DFT results

1. SnGaInAg (Pmm2), Sn-119 Mossbauer data: DFT-r2SCAN δ(Sn) relative to CaSnO3 or SnO2 2.49 mm/s, quadrupolar splitting for Sn -0.67 mm/s, electric field gradient Vzz at Sn 7.88 ×10²¹ V/m², EFG asymmetry (Sn) 0.44
2. MgSnO3 (Pnma), 119Sn Mössbauer spectrum: DFT-r2SCAN δ(Sn) relative to CaSnO3 or SnO2 0.08 mm/s, quadrupolar splitting for Sn -0.56 mm/s, electric field gradient Vzz at Sn 6.75 ×10²¹ V/m², EFG asymmetry (Sn) 0.23
3. SnPd3 (Pmmn), Sn-119 Mossbauer data: DFT-r2SCAN δ(Sn) relative to CaSnO3 or SnO2 1.44 mm/s, quadrupolar splitting for Sn -0.23 mm/s, electric field gradient Vzz at Sn 2.62 ×10²¹ V/m², EFG asymmetry (Sn) 0.54
4. SnAg2K2Se4 (P2/c), Sn-119 Mossbauer data: r2SCAN+rVV10 δ(Sn) relative to CaSnO3 or SnO2 1.58 mm/s, quadrupolar splitting for Sn 0.35 mm/s, electric field gradient Vzz at Sn -4.12 ×10²¹ V/m², EFG asymmetry (Sn) 0.39
5. La6AgSn (I4/mmm), 119Sn Mössbauer spectrum: DFT-r2SCAN δ(Sn) relative to CaSnO3 or SnO2 1.89 mm/s, quadrupolar splitting for Sn 0.13 mm/s, electric field gradient Vzz at Sn -1.54 ×10²¹ V/m², EFG asymmetry (Sn) 0.00
6. SnRh3Ba3 (Cmcm), Sn-119 Mossbauer data: DFT-r2SCAN δ(Sn) relative to CaSnO3 or SnO2 1.81 mm/s, quadrupolar splitting for Sn -1.20 mm/s, electric field gradient Vzz at Sn 14.3 ×10²¹ V/m², EFG asymmetry (Sn) 0.33
7. SnNiCa (Pnma), Sn-119 Mossbauer data: DFT-r2SCAN δ(Sn) relative to CaSnO3 or SnO2 1.79 mm/s, quadrupolar splitting for Sn -0.65 mm/s, electric field gradient Vzz at Sn 7.85 ×10²¹ V/m², EFG asymmetry (Sn) 0.02
8. SnFeSc2C (P4/mmm), Sn-119 Mossbauer data: DFT-r2SCAN δ(Sn) relative to CaSnO3 or SnO2 1.81 mm/s, quadrupolar splitting for Sn 0.62 mm/s, electric field gradient Vzz at Sn -7.53 ×10²¹ V/m², EFG asymmetry (Sn) 0.05
9. SnIn4Zn (P2_1/c), Sn-119 Mossbauer data: DFT-r2SCAN δ(Sn) relative to CaSnO3 or SnO2 2.50 mm/s, quadrupolar splitting for Sn 0.51 mm/s, electric field gradient Vzz at Sn -5.73 ×10²¹ V/m², EFG asymmetry (Sn) 0.64
10. SnGa2Mg (P4/mmm), Sn-119 Mossbauer data: DFT-r2SCAN δ(Sn) relative to CaSnO3 or SnO2 2.41 mm/s, quadrupolar splitting for Sn -0.36 mm/s, electric field gradient Vzz at Sn 4.29 ×10²¹ V/m², EFG asymmetry (Sn) 0.00
11. SrSnP2O8 (P-3), Sn-119 Mossbauer data: DFT-r2SCAN δ(Sn) relative to CaSnO3 or SnO2 -0.19 mm/s, quadrupolar splitting for Sn 0.37 mm/s, electric field gradient Vzz at Sn -4.47 ×10²¹ V/m², EFG asymmetry (Sn) 0.00
12. Li2Sn2S3 (C2/m), 119Sn Mössbauer spectrum: DFT-r2SCAN δ(Sn) relative to CaSnO3 or SnO2 3.52 mm/s, quadrupolar splitting for Sn 1.27 mm/s, electric field gradient Vzz at Sn -15.3 ×10²¹ V/m², EFG asymmetry (Sn) 0.00
13. SnAg4Y3S8 (R-3m), Sn-119 Mossbauer data: DFT-r2SCAN δ(Sn) relative to CaSnO3 or SnO2 2.76 mm/s, quadrupolar splitting for Sn -0.06 mm/s, electric field gradient Vzz at Sn 0.73 ×10²¹ V/m², EFG asymmetry (Sn) 0.00
14. Sn2FeSr3O9 (P-3m1), Sn-119 Mossbauer data: DFT-r2SCAN δ(Sn) relative to CaSnO3 or SnO2 0.05 mm/s, quadrupolar splitting for Sn 0.11 mm/s, electric field gradient Vzz at Sn -1.37 ×10²¹ V/m², EFG asymmetry (Sn) 0.00
15. CaIrGaSn (C2/m), 119Sn Mössbauer spectrum: DFT-r2SCAN δ(Sn) relative to CaSnO3 or SnO2 1.77 mm/s, quadrupolar splitting for Sn -1.26 mm/s, electric field gradient Vzz at Sn 15.1 ×10²¹ V/m², EFG asymmetry (Sn) 0.01
16. TlSn2P3O12 (R-3c), Sn-119 Mossbauer data: DFT-r2SCAN δ(Sn) relative to CaSnO3 or SnO2 -0.37 mm/s, quadrupolar splitting for Sn 0.13 mm/s, electric field gradient Vzz at Sn -1.51 ×10²¹ V/m², EFG asymmetry (Sn) 0.00
17. SnHf3C (Cmcm), Sn-119 Mossbauer data: DFT-r2SCAN δ(Sn) relative to CaSnO3 or SnO2 1.69 mm/s, quadrupolar splitting for Sn -1.35 mm/s, electric field gradient Vzz at Sn 15.7 ×10²¹ V/m², EFG asymmetry (Sn) 0.50
18. Sn3PdIrRhLa3 (P-6), Sn-119 Mossbauer data: DFT-r2SCAN δ(Sn) relative to CaSnO3 or SnO2 1.80 mm/s, quadrupolar splitting for Sn -0.89 mm/s, electric field gradient Vzz at Sn 9.41 ×10²¹ V/m², EFG asymmetry (Sn) 0.96
19. Mg4AuSn (Pnma), 119Sn Mössbauer spectrum: DFT-r2SCAN δ(Sn) relative to CaSnO3 or SnO2 2.15 mm/s, quadrupolar splitting for Sn -1.68 mm/s, electric field gradient Vzz at Sn 19.7 ×10²¹ V/m², EFG asymmetry (Sn) 0.40
20. SnZnZr4C2 (P-6m2), Sn-119 Mossbauer data: DFT-r2SCAN δ(Sn) relative to CaSnO3 or SnO2 2.08 mm/s, quadrupolar splitting for Sn 2.68 mm/s, electric field gradient Vzz at Sn -32.3 ×10²¹ V/m², EFG asymmetry (Sn) 0.00
21. SnCu2SrSe4 (I222), Sn-119 Mossbauer data: r2SCAN+rVV10 δ(Sn) relative to CaSnO3 or SnO2 1.69 mm/s, quadrupolar splitting for Sn -0.04 mm/s, electric field gradient Vzz at Sn 0.43 ×10²¹ V/m², EFG asymmetry (Sn) 0.30
22. SnY6Sb2Te3 (C2/m), Sn-119 Mossbauer data: r2SCAN+rVV10 δ(Sn) relative to CaSnO3 or SnO2 1.85 mm/s, quadrupolar splitting for Sn -0.09 mm/s, electric field gradient Vzz at Sn 1.04 ×10²¹ V/m², EFG asymmetry (Sn) 0.48
23. SnNi2Ti2 (P4_2/mnm), Sn-119 Mossbauer data: DFT-r2SCAN δ(Sn) relative to CaSnO3 or SnO2 1.48 mm/s, quadrupolar splitting for Sn -1.19 mm/s, electric field gradient Vzz at Sn 14.4 ×10²¹ V/m², EFG asymmetry (Sn) 0.00
24. Sc4InSnN2 (P-6m2), 119Sn Mössbauer spectrum: DFT-r2SCAN δ(Sn) relative to CaSnO3 or SnO2 2.13 mm/s, quadrupolar splitting for Sn 2.75 mm/s, electric field gradient Vzz at Sn -33.2 ×10²¹ V/m², EFG asymmetry (Sn) 0.00
25. Sn2Ag2Mg2Ca (R-3m), Sn-119 Mossbauer data: DFT-r2SCAN δ(Sn) relative to CaSnO3 or SnO2 1.91 mm/s
26. SnPaLi2Cl8 (P-1), Sn-119 Mossbauer data: r2SCAN+rVV10 δ(Sn) relative to CaSnO3 or SnO2 4.34 mm/s, quadrupolar splitting for Sn 0.85 mm/s, electric field gradient Vzz at Sn -9.43 ×10²¹ V/m², EFG asymmetry (Sn) 0.72
27. SnTi4Se8 (R-3m), Sn-119 Mossbauer data: DFT-r2SCAN δ(Sn) relative to CaSnO3 or SnO2 3.69 mm/s, quadrupolar splitting for Sn 0.27 mm/s, electric field gradient Vzz at Sn -3.27 ×10²¹ V/m², EFG asymmetry (Sn) 0.00
28. Ti5Sn3Si (P63/mcm), 119Sn Mössbauer spectrum: DFT-r2SCAN δ(Sn) relative to CaSnO3 or SnO2 1.71 mm/s, quadrupolar splitting for Sn 1.10 mm/s, electric field gradient Vzz at Sn -12.6 ×10²¹ V/m², EFG asymmetry (Sn) 0.53
29. SnAuTi6 (Pm-3), Sn-119 Mossbauer data: DFT-r2SCAN δ(Sn) relative to CaSnO3 or SnO2 1.55 mm/s, quadrupolar splitting for Sn 0.03 mm/s, electric field gradient Vzz at Sn -0.32 ×10²¹ V/m², EFG asymmetry (Sn) 0.55
30. Sn12Co4Y (Im-3), Sn-119 Mossbauer data: DFT-r2SCAN δ(Sn) relative to CaSnO3 or SnO2 2.24 mm/s, quadrupolar splitting for Sn 1.78 mm/s, electric field gradient Vzz at Sn -21.2 ×10²¹ V/m²
31. Ba2In3Sn (Pmm2), 119Sn Mössbauer spectrum: DFT-r2SCAN δ(Sn) relative to CaSnO3 or SnO2 1.93 mm/s, quadrupolar splitting for Sn 0.83 mm/s, electric field gradient Vzz at Sn -9.88 ×10²¹ V/m², EFG asymmetry (Sn) 0.33
32. Rb2U3SnS8 (R3m), 119Sn Mössbauer spectrum: r2SCAN+rVV10 δ(Sn) relative to CaSnO3 or SnO2 3.26 mm/s, quadrupolar splitting for Sn 0.73 mm/s, electric field gradient Vzz at Sn -8.82 ×10²¹ V/m², EFG asymmetry (Sn) 0.00